First-principles data

Within DFT (r2SCAN), Ge3Si2O(PO4)6 [P-31c, no. 163] is found to have a phonon mean free path at which the normalized cumulative κL reaches 0.5 (BTE with r2SCAN, T = 300 K) of 16.5 nm, a Tr(κL)/3 of the isotopically pure material at 300 K (BTE, r2SCAN functional) of 2.47 W/mK and a proportion of heat-carrying phonon scattering due to four-phonon interactions in an r2SCAN BTE calculation at 300 K of 21.8 %. AlSi4C4N [Pmn21, no. 31] was studied in r²SCAN+rVV10, where its phonon mean free path at which the normalized cumulative κL reaches 0.5 (BTE with r2SCAN, T = 300 K) equals 386.5 nm, its Tr(κL)/3 of the isotopically pure material at 300 K (BTE, r2SCAN functional) equals 313.16 W/mK and its proportion of heat-carrying phonon scattering due to four-phonon interactions in an r2SCAN BTE calculation at 300 K equals 1.5 %. Within DFT (r2SCAN), Sr2Ga2O5 [Pbca, no. 61] is found to have a phonon mean free path at which the normalized cumulative κL reaches 0.5 (BTE with r2SCAN, T = 300 K) of 42.2 nm, a Tr(κL)/3 of the isotopically pure material at 300 K (BTE, r2SCAN functional) of 2.41 W/mK and a proportion of heat-carrying phonon scattering due to four-phonon interactions in an r2SCAN BTE calculation at 300 K of 11.3 %. Within DFT (r2SCAN), zircon-type GdVO4 is found to have a phonon mean free path at which the normalized cumulative κL reaches 0.5 (BTE with r2SCAN, T = 300 K) of 38.3 nm and a proportion of heat-carrying phonon scattering due to four-phonon interactions in an r2SCAN BTE calculation at 300 K of 6.4 %. BaLa2In2O7 [P42/mnm] was studied in DFT (r2SCAN), where its phonon mean free path at which the normalized cumulative κL reaches 0.5 (BTE with r2SCAN, T = 300 K) equals 28.2 nm and its proportion of heat-carrying phonon scattering due to four-phonon interactions in an r2SCAN BTE calculation at 300 K equals 7.8 %. Within DFT (r2SCAN), Cu2CdSnSe3S [Cm, no. 8] is found to have a phonon mean free path at which the normalized cumulative κL reaches 0.5 (BTE with r2SCAN, T = 300 K) of 203.0 nm and a proportion of heat-carrying phonon scattering due to four-phonon interactions in an r2SCAN BTE calculation at 300 K of 18.3 %. NiPtS2Br2 [P-3m1] was studied in r²SCAN+rVV10, where its phonon mean free path at which the normalized cumulative κL reaches 0.5 (BTE with r2SCAN, T = 300 K) equals 121.9 nm and its proportion of heat-carrying phonon scattering due to four-phonon interactions in an r2SCAN BTE calculation at 300 K equals 6.3 %. Within DFT (r2SCAN), Y4Mg3In14Sn3N24 [P3, no. 143] is found to have a phonon mean free path at which the normalized cumulative κL reaches 0.5 (BTE with r2SCAN, T = 300 K) of 79.5 nm and a proportion of heat-carrying phonon scattering due to four-phonon interactions in an r2SCAN BTE calculation at 300 K of 5.0 %. ordered Cd0.5Zn0.5SnSb2 [I-4, no. 82] was studied in r²SCAN+rVV10, where its phonon mean free path at which the normalized cumulative κL reaches 0.5 (BTE with r2SCAN, T = 300 K) equals 190.0 nm and its proportion of heat-carrying phonon scattering due to four-phonon interactions in an r2SCAN BTE calculation at 300 K equals 18.3 %. Within r²SCAN+rVV10, WMoTe2S2 [Pmn21] is found to have a phonon mean free path at which the normalized cumulative κL reaches 0.5 (BTE with r2SCAN, T = 300 K) of 74.4 nm and a proportion of heat-carrying phonon scattering due to four-phonon interactions in an r2SCAN BTE calculation at 300 K of 3.0 %. Within DFT (r2SCAN), GdYH2O2 [Pmc21] is found to have a phonon mean free path at which the normalized cumulative κL reaches 0.5 (BTE with r2SCAN, T = 300 K) of 124.7 nm and a proportion of heat-carrying phonon scattering due to four-phonon interactions in an r2SCAN BTE calculation at 300 K of 3.3 %. ZnCo2Se4 [P3m1] was studied in r²SCAN+rVV10, where its phonon mean free path at which the normalized cumulative κL reaches 0.5 (BTE with r2SCAN, T = 300 K) equals 22.4 nm and its proportion of heat-carrying phonon scattering due to four-phonon interactions in an r2SCAN BTE calculation at 300 K equals 19.0 %. In6IrO12 [R-3, no. 148] was studied in DFT (r2SCAN), where its phonon mean free path at which the normalized cumulative κL reaches 0.5 (BTE with r2SCAN, T = 300 K) equals 56.0 nm, its proportion of heat-carrying phonon scattering due to four-phonon interactions in an r2SCAN BTE calculation at 300 K equals 18.8 % and its bulk-normalised phonon thermal conductivity κph/κph,bulk at grain size d = 50 nm and T = 300 K (r2SCAN) equals 57 %. Within DFT (r2SCAN), Cd2OTe [I-42d, no. 122] is found to have a phonon mean free path at which the normalized cumulative κL reaches 0.5 (BTE with r2SCAN, T = 300 K) of 45.4 nm and a proportion of heat-carrying phonon scattering due to four-phonon interactions in an r2SCAN BTE calculation at 300 K of 16.0 %. Within DFT (r2SCAN), Mg3(SO4)2(OH)2 [P43212, no. 96] is found to have a phonon mean free path at which the normalized cumulative κL reaches 0.5 (BTE with r2SCAN, T = 300 K) of 17.0 nm and a proportion of heat-carrying phonon scattering due to four-phonon interactions in an r2SCAN BTE calculation at 300 K of 32.5 %. Within DFT (r2SCAN), Pt6AsS11 [P2/m, no. 10] is found to have a phonon mean free path at which the normalized cumulative κL reaches 0.5 (BTE with r2SCAN, T = 300 K) of 166.9 nm and a proportion of heat-carrying phonon scattering due to four-phonon interactions in an r2SCAN BTE calculation at 300 K of 6.0 %. NaBaBr3 [Pnma, no. 62] was studied in DFT (r2SCAN), where its phonon mean free path at which the normalized cumulative κL reaches 0.5 (BTE with r2SCAN, T = 300 K) equals 4.3 nm and its proportion of heat-carrying phonon scattering due to four-phonon interactions in an r2SCAN BTE calculation at 300 K equals 17.0 %. Within r²SCAN+rVV10, Mg3VS4 [R-3m, no. 166] is found to have a phonon mean free path at which the normalized cumulative κL reaches 0.5 (BTE with r2SCAN, T = 300 K) of 17.1 nm and a proportion of heat-carrying phonon scattering due to four-phonon interactions in an r2SCAN BTE calculation at 300 K of 16.0 %. C [Immm] was studied in r²SCAN+rVV10, where its phonon mean free path at which the normalized cumulative κL reaches 0.5 (BTE with r2SCAN, T = 300 K) equals 558.8 nm, its Tr(κL)/3 of the isotopically pure material at 300 K (BTE, r2SCAN functional) equals 89.10 W/mK and its proportion of heat-carrying phonon scattering due to four-phonon interactions in an r2SCAN BTE calculation at 300 K equals 0.8 %. Within r²SCAN+rVV10, In7As5S3 [P3m1, no. 156] is found to have a phonon mean free path at which the normalized cumulative κL reaches 0.5 (BTE with r2SCAN, T = 300 K) of 18.9 nm, a proportion of heat-carrying phonon scattering due to four-phonon interactions in an r2SCAN BTE calculation at 300 K of 23.4 % and a κL/κL,bulk for 50 nm grains at 300 K (r2SCAN+vdW) of 73 %. Within DFT (r2SCAN), ThRu4As10P2 [Pmmm, no. 47] is found to have a phonon mean free path at which the normalized cumulative κL reaches 0.5 (BTE with r2SCAN, T = 300 K) of 15.6 nm, a Tr(κL)/3 of the isotopically pure material at 300 K (BTE, r2SCAN functional) of 3.92 W/mK and a proportion of heat-carrying phonon scattering due to four-phonon interactions in an r2SCAN BTE calculation at 300 K of 4.5 %. V5Se2S6 [C2/m] was studied in DFT (r2SCAN), where its phonon mean free path at which the normalized cumulative κL reaches 0.5 (BTE with r2SCAN, T = 300 K) equals 58.7 nm and its proportion of heat-carrying phonon scattering due to four-phonon interactions in an r2SCAN BTE calculation at 300 K equals 3.0 %. MoSi2 [Cccm, no. 66] was studied in DFT (r2SCAN), where its phonon mean free path at which the normalized cumulative κL reaches 0.5 (BTE with r2SCAN, T = 300 K) equals 45.3 nm, its proportion of heat-carrying phonon scattering due to four-phonon interactions in an r2SCAN BTE calculation at 300 K equals 3.7 % and its lattice thermal conductivity enhancement on isotopic purification at 300 K (r2SCAN) equals 15.8 %. Within DFT (r2SCAN), GdSiBO5 [P21/c, no. 14] is found to have a phonon mean free path at which the normalized cumulative κL reaches 0.5 (BTE with r2SCAN, T = 300 K) of 79.3 nm and a proportion of heat-carrying phonon scattering due to four-phonon interactions in an r2SCAN BTE calculation at 300 K of 3.3 %. Within DFT (r2SCAN), ordered K0.5Na0.5Sn0.5Si1.5As3 [P-1, no. 2] is found to have a phonon mean free path at which the normalized cumulative κL reaches 0.5 (BTE with r2SCAN, T = 300 K) of 4.2 nm and a proportion of heat-carrying phonon scattering due to four-phonon interactions in an r2SCAN BTE calculation at 300 K of 20.1 %. LuTa7O19 [P-6c2, no. 188] was studied in DFT (r2SCAN), where its phonon mean free path at which the normalized cumulative κL reaches 0.5 (BTE with r2SCAN, T = 300 K) equals 5.6 nm and its proportion of heat-carrying phonon scattering due to four-phonon interactions in an r2SCAN BTE calculation at 300 K equals 15.0 %. Ge6W8Mo3As6Te5Se2S15 [P3, no. 143] was studied in r²SCAN+rVV10, where its phonon mean free path at which the normalized cumulative κL reaches 0.5 (BTE with r2SCAN, T = 300 K) equals 196.5 nm, its Tr(κL)/3 of the isotopically pure material at 300 K (BTE, r2SCAN functional) equals 26.02 W/mK and its proportion of heat-carrying phonon scattering due to four-phonon interactions in an r2SCAN BTE calculation at 300 K equals 10.0 %. Within DFT (r2SCAN), CaAl2O4 [P21/c] is found to have a phonon mean free path at which the normalized cumulative κL reaches 0.5 (BTE with r2SCAN, T = 300 K) of 16.5 nm, a proportion of heat-carrying phonon scattering due to four-phonon interactions in an r2SCAN BTE calculation at 300 K of 10.1 % and a largest eigenvalue of κ_lat (r2SCAN, phonon BTE, T = 300 K) of 2.95 W/mK. Within DFT (r2SCAN), TiTaIrPtGe2 [Pmc21] is found to have a phonon mean free path at which the normalized cumulative κL reaches 0.5 (BTE with r2SCAN, T = 300 K) of 65.3 nm and a proportion of heat-carrying phonon scattering due to four-phonon interactions in an r2SCAN BTE calculation at 300 K of 3.6 %. Within DFT (r2SCAN), SrZnGaSi5As2 [P-3m1, no. 164] is found to have a phonon mean free path at which the normalized cumulative κL reaches 0.5 (BTE with r2SCAN, T = 300 K) of 37.7 nm, a Tr(κL)/3 of the isotopically pure material at 300 K (BTE, r2SCAN functional) of 13.93 W/mK and a proportion of heat-carrying phonon scattering due to four-phonon interactions in an r2SCAN BTE calculation at 300 K of 10.6 %. LaMoBO6 [P21, no. 4] was studied in DFT (r2SCAN), where its phonon mean free path at which the normalized cumulative κL reaches 0.5 (BTE with r2SCAN, T = 300 K) equals 3.9 nm, its Tr(κL)/3 of the isotopically pure material at 300 K (BTE, r2SCAN functional) equals 2.03 W/mK and its proportion of heat-carrying phonon scattering due to four-phonon interactions in an r2SCAN BTE calculation at 300 K equals 10.6 %. Tb4FeCr3O12 [P21/c, no. 14] was studied in r²SCAN+rVV10, where its phonon mean free path at which the normalized cumulative κL reaches 0.5 (BTE with r2SCAN, T = 300 K) equals 89.0 nm and its proportion of heat-carrying phonon scattering due to four-phonon interactions in an r2SCAN BTE calculation at 300 K equals 6.2 %.